* Ti₃Ta₂NbC₆ in C2/m, no. 12: r²SCAN elastic tensor component C46 19.7 GPa
* C12H12FNO3 in P-1: r²SCAN+rVV10 elastic tensor component C45 1.5 GPa, elastic tensor component C46 0.3 GPa, elastic tensor component C56 6.1 GPa
* Na3Nd(BO3)2 in P21/c: r²SCAN elastic tensor component C46 -6.3 GPa
* rhombohedral caesium germanium iodide: r²SCAN+rVV10 elastic tensor component C11 29.7 GPa, elastic tensor component C12 8.5 GPa, elastic tensor component C13 7.9 GPa, elastic tensor component C33 19.8 GPa, elastic tensor component C44 8.9 GPa, elastic tensor component C14 2.3 GPa
* ordered ZrSe₁.₅S₀.₅ in Pmn2₁, no. 31: r²SCAN+rVV10 elastic tensor component C11 120 GPa, elastic tensor component C12 25.8 GPa, elastic tensor component C13 8.8 GPa, elastic tensor component C22 120 GPa, elastic tensor component C23 8.9 GPa, elastic tensor component C33 34.4 GPa
* NaLa₆OsI₁₂ in R3̄, no. 148: r²SCAN+rVV10 elastic tensor component C11 33.8 GPa, elastic tensor component C12 11.0 GPa, elastic tensor component C13 10.6 GPa, elastic tensor component C33 25.6 GPa, elastic tensor component C44 11.6 GPa, elastic tensor component C14 4.8 GPa
* ZrPdAgZn in F4̄3m, no. 216: r²SCAN elastic tensor component C11 152 GPa, elastic tensor component C12 128 GPa, elastic tensor component C44 24.6 GPa
* Ca₃Pt₂Au in Cmmm, no. 65: r²SCAN elastic tensor component C11 112 GPa, elastic tensor component C12 44.4 GPa, elastic tensor component C13 50.0 GPa, elastic tensor component C22 113 GPa, elastic tensor component C23 51.6 GPa, elastic tensor component C33 110 GPa
* Y₂ZrO₅ in Pnma, no. 62: r²SCAN elastic tensor component C11 304 GPa, elastic tensor component C12 122 GPa, elastic tensor component C13 114 GPa, elastic tensor component C22 400 GPa, elastic tensor component C23 113 GPa, elastic tensor component C33 294 GPa
* Mn5B6 in Cmmm: r²SCAN elastic tensor component C11 547 GPa, elastic tensor component C12 117 GPa, elastic tensor component C13 145 GPa, elastic tensor component C22 513 GPa, elastic tensor component C23 120 GPa, elastic tensor component C33 401 GPa
* Ba₆TeS₅ in C2/m, no. 12: r²SCAN+rVV10 elastic tensor component C44 33.3 GPa, elastic tensor component C55 33.7 GPa, elastic tensor component C66 25.0 GPa, elastic tensor component C15 -11.7 GPa, elastic tensor component C25 11.5 GPa, elastic tensor component C35 -0.2 GPa
* Y₄Au₃Al in Pmm2, no. 25: r²SCAN elastic tensor component C44 44.5 GPa, elastic tensor component C55 4.1 GPa, elastic tensor component C66 49.9 GPa
* Cu₂MgMn₄(PO₄)₆ in P1, no. 1: r²SCAN+U elastic tensor component C24 -19.2 GPa, elastic tensor component C25 -2.4 GPa, elastic tensor component C26 8.3 GPa, elastic tensor component C34 -8.1 GPa, elastic tensor component C35 22.7 GPa, elastic tensor component C36 12.6 GPa
* Ba₂Ti₃S₈ in C2/m, no. 12: r²SCAN+rVV10 elastic tensor component C46 2.6 GPa
* Ba₃SnO in Imma, no. 74: r²SCAN+rVV10 elastic tensor component C44 28.5 GPa, elastic tensor component C55 24.4 GPa, elastic tensor component C66 26.9 GPa
* CuZnPdO₄ in Imma, no. 74: r²SCAN elastic tensor component C44 62.1 GPa, elastic tensor component C55 54.7 GPa, elastic tensor component C66 31.1 GPa
* YGaAl in C2/m, no. 12: r²SCAN elastic tensor component C46 0.3 GPa
* Cs₂PtC₂ in P3̄m1, no. 164: r²SCAN elastic tensor component C11 36.6 GPa, elastic tensor component C12 19.5 GPa, elastic tensor component C13 9.2 GPa, elastic tensor component C33 283 GPa, elastic tensor component C44 4.7 GPa, elastic tensor component C14 -2.5 GPa
* C₂₀H₂₂O₄ in C2, no. 5: r²SCAN+rVV10 elastic tensor component C46 0.3 GPa
* La₅Sc₄Au₄ in I4/m, no. 87: r²SCAN elastic tensor component C16 0.5 GPa
* La₆RuRhPt₂ in R3, no. 146: r²SCAN elastic tensor component C11 63.0 GPa, elastic tensor component C12 36.1 GPa, elastic tensor component C13 30.8 GPa, elastic tensor component C33 58.3 GPa, elastic tensor component C44 19.4 GPa, elastic tensor component C14 -0.3 GPa
* BiInSe₂ in C2/m, no. 12: r²SCAN+rVV10 elastic tensor component C44 21.0 GPa, elastic tensor component C55 6.1 GPa, elastic tensor component C66 2.3 GPa, elastic tensor component C15 12.0 GPa, elastic tensor component C25 -0.6 GPa, elastic tensor component C35 2.9 GPa
* La2PtIn8 in P4/mmm: r²SCAN elastic tensor component C11 117 GPa, elastic tensor component C12 36.9 GPa, elastic tensor component C13 41.6 GPa, elastic tensor component C33 109 GPa, elastic tensor component C44 31.5 GPa, elastic tensor component C66 33.8 GPa
* Cs2YbMgBi2 in P-4m2: r²SCAN+rVV10 elastic tensor component C11 39.2 GPa, elastic tensor component C12 9.8 GPa, elastic tensor component C13 12.1 GPa, elastic tensor component C33 29.1 GPa, elastic tensor component C44 5.0 GPa, elastic tensor component C66 19.3 GPa